Calculated properties

## niobium diboride (NbB₂) in P6/mmm, No. 191, on the lattice of VB2
PBEsol results
mean distance to the closest neighbouring atom: 1.908 Å
⟨d⟩ from the Nb site to its 12 NNs: 2.280 Å

## sphalerite-type cadmium selenide, on the lattice of HgSe
r²SCAN results
mean distance to the closest neighbouring atom: 2.682 Å
⟨d⟩ from the Cd site to its 4 NNs: 2.682 Å

## TiSnS₂Se₂, 2D form, on the lattice of HfSnS2Se2
r²SCAN results
mean distance to the closest neighbouring atom: 2.561 Å
out-of-plane distance between the outermost atoms: 3.103 Å
⟨d⟩ from the Ti site to its 6 NNs: 2.534 Å

## WP2 in C2/m, -1.5% biaxial strain in the (001) plane, other dimensions held
PBE results
mean distance to the closest neighbouring atom: 2.373 Å
minimum first-shell distance around P: 2.172 Å
maximum first-shell bond length around phosphorus: 2.763 Å

## TiNb5 in P2/m, on the lattice of ZrNb5
PBE results
mean distance to the closest neighbouring atom: 2.863 Å
⟨d⟩ from the Ti site to its 14 NNs: 3.089 Å

## ordered Sn₀.₅Ge₀.₅S₀.₅Se₀.₅ in Pmc2₁, No. 26, +1.5% uniaxial strain along [001], other dimensions held
rev-vdW-DF2 results
mean distance to the closest neighbouring atom: 2.535 Å
minimum first-shell distance around Sn: 2.696 Å
maximum first-shell bond length around tin: 2.855 Å

## BiSb3SeTe5 in R3m, +1.5% shear strain between [100] and [010]
PBE+D3(BJ) results
mean distance to the closest neighbouring atom: 3.001 Å
minimum first-shell distance around Bi: 2.887 Å
maximum first-shell bond length around bismuth: 3.218 Å

## WReS4, sheet, +2% uniaxial strain along a shortest lattice vector, other dimensions held
r²SCAN results
mean distance to the closest neighbouring atom: 2.391 Å
out-of-plane distance between the outermost atoms: 3.092 Å
minimum first-shell distance around Re: 2.373 Å
maximum first-shell bond length around rhenium: 2.405 Å